LAK on r²SCAN geometries predicts that an O atom (bonded to 1 Ga and 3 Zn at 1.89 to 2.12 Å) in gallium zinc oxide (amorphous, 2 Ga per 1 Zn) (defect-free, quenched sample 3) (remark: such values missed their lab check; a learned potential made the glass) has a ¹⁷O NMR quadrupolar coupling parameter C_Q of -1.47 MHz. LAK on r²SCAN geometries gives an O atom (bonded to 2 Ga and 1 Zn; 3.41 Å from the defect) at an O vacancy (charge +2; the missing O was bonded to 4 Zn; nearest metals Zn at 1.8 Å, Zn at 2.1 Å, Zn at 2.4 Å, Zn at 2.5 Å and Ga at 3.0 Å) in gallium zinc oxide (amorphous, 1 Ga per 1 Zn) (remark: such values missed their lab check; a learned potential made the glass) a ¹⁷O NMR quadrupolar coupling parameter C_Q of 4.83 MHz. LAK on r²SCAN geometries predicts that an O atom (bonded to 2 In and 1 Ga at 1.82 to 2.20 Å) in indium gallium oxide (amorphous, 1 In per 5 Ga) (defect-free, quenched sample 7) (remark: such values missed their lab check; a learned potential made the glass) has a ¹⁷O NMR quadrupolar coupling parameter C_Q of -3.22 MHz. LAK on r²SCAN geometries gives an O atom (bonded to 3 Ga at 1.85 to 1.91 Å) (the lower in coupling of 2 such) in gallium zinc oxide (amorphous, 5 Ga per 1 Zn) (defect-free, quenched sample 5) (remark: such values missed their lab check; a learned potential made the glass) a ¹⁷O NMR quadrupolar coupling parameter C_Q of 5.31 MHz. LAK on r²SCAN geometries predicts that an O atom (bonded to 1 In and 2 Ga; 3.84 Å from the defect) (the higher in coupling of 2 such) at an O vacancy (charge +2; the missing O was bonded to 1 In and 2 Ga; nearest metals Ga at 2.0 Å, Ga at 2.1 Å, In at 2.2 Å, Ga at 3.3 Å and Ga at 3.5 Å) in indium gallium oxide (amorphous, 1 In per 2 Ga) (remark: such values missed their lab check; a learned potential made the glass) has a ¹⁷O NMR quadrupolar coupling parameter C_Q of 3.83 MHz. LAK on r²SCAN geometries gives an O atom (bonded to 1 Ga and 3 Zn; 2.93 Å from the defect) at an O vacancy (charge +2; the missing O was bonded to 2 Ga and 2 Zn; nearest metals Zn at 2.1 Å, Ga at 2.2 Å, Ga at 2.5 Å, Zn at 2.6 Å and Zn at 3.1 Å) in gallium zinc oxide (amorphous, 1 Ga per 2 Zn) (remark: such values missed their lab check; a learned potential made the glass; includes a lasting rearrangement of the glass) a ¹⁷O NMR quadrupolar coupling parameter C_Q of -2.72 MHz. DFT (r2SCAN) gives an O atom (bonded to 1 In, 1 Ga and 2 Zn; 3.43 Å from the defect) at an O vacancy (charge 0; the missing O was bonded to 2 In and 1 Zn; nearest metals In at 1.7 Å, In at 2.2 Å, Zn at 2.4 Å, In at 3.0 Å and In at 3.1 Å) in non-crystalline In–Ga–Zn oxide with [In]:[Ga]:[Zn] = 2:1:3 (remark: such values missed their lab check; a learned potential made the glass) a ¹⁷O NMR quadrupolar coupling parameter C_Q of 1.77 MHz and a quadrupolar asymmetry of 0.40. LAK on r²SCAN geometries gives an O atom (bonded to 1 In and 2 Ga; 3.56 Å from the defect) at interstitial H (charge -1; as a hydroxyl; nearest metals Ga at 2.5 Å, Ga at 2.7 Å, In at 2.7 Å, In at 2.7 Å and Zn at 2.8 Å) in amorphous In-Ga-Zn oxide (In:Ga:Zn = 1:4:1) (remark: such values missed their lab check; a learned potential made the glass; metals trap two of the electrons, and in HSE06 such forms are almost never as stable as charge +1; includes a lasting rearrangement of the glass) a ¹⁷O NMR quadrupolar coupling parameter C_Q of 4.05 MHz.